DFT results

- GaN (space group P6_3mc) doped with 6.1×10²⁰ cm⁻³ of P replacing 1.39% of the N atoms, neutral dopants in a periodic supercell, undoped r2SCAN lattice parameters: r2SCAN meta-GGA (remark: not checked against measurements) mean stress-free linear lattice strain 0.288 %, lattice strain parallel to c on releasing the cell constraint 0.319 %, relative change in lattice parameter perpendicular to c at zero stress 0.272 %, linear lattice strain per unit dopant concentration 4.71 Å³, calculated band gap change due to dopant-induced lattice strain alone -0.059 eV
- cubic BN (F-43m) with Mg on 6.25% of the B sites (5.3×10²¹ cm⁻³), periodic array of neutral dopants, at the undoped r2SCAN lattice: r2SCAN meta-GGA (remark: not checked against measurements) mean stress-free linear lattice strain 1.782 %, linear lattice strain per unit dopant concentration 3.35 Å³, calculated band gap change due to dopant-induced lattice strain alone -0.070 eV
- MgZnO2 (Pmc21) with Mo on 12.5% of the Mg sites (2.6×10²¹ cm⁻³), ordered alloy, periodic array of neutral dopants, at the undoped r2SCAN lattice, site symmetry 1: r2SCAN meta-GGA (remark: not checked against measurements; the host is distorted throughout the cell; another form is close in energy, and other methods may prefer it) mean stress-free linear lattice strain 0.587 %, fractional change in lattice parameter a upon cell relaxation -0.416 %, ε_b, dopant-induced strain along b with the cell relaxed 1.371 %, lattice strain parallel to c on releasing the cell constraint 0.806 %, linear lattice strain per unit dopant concentration 2.22 Å³, calculated band gap change due to dopant-induced lattice strain alone -0.082 eV
- GaSb (F-43m) with O on 3.12% of the Sb sites (5.5×10²⁰ cm⁻³), periodic array of neutral dopants, at the undoped r2SCAN+rVV10 lattice, site symmetry 3m: r2SCAN meta-GGA (remark: another form is close in energy, and other methods may prefer it) mean stress-free linear lattice strain -0.440 %, linear lattice strain per unit dopant concentration -8.00 Å³